We ran DFT-r2SCAN on the Zr-Zr pair (Zr<sub>Al</sub>–Zr<sub>Al</sub>) in wurtzite aluminum nitride (in the q = -2 charge state) (remark: such values missed their lab check, which had only other elements) and found that its initial-state Al 2p binding-energy shift from the perfect crystal (one atom 2.6 Å from the defect's centre) is -1.30 eV, its initial-state Al 2p binding-energy shift from the perfect crystal (one atom 2.7 Å from the defect's centre) is -1.30 eV, its initial-state Al 2p binding-energy shift from the perfect crystal (one atom 3.3 Å from the defect's centre) is -0.98 eV, its initial-state Al 2p binding-energy shift from the perfect crystal (one atom 3.5 Å from the defect's centre) is -0.70 eV and its initial-state Al 2p binding-energy shift from the perfect crystal (mean over 2 atoms 4.1 Å from the defect's centre) is -0.67 eV.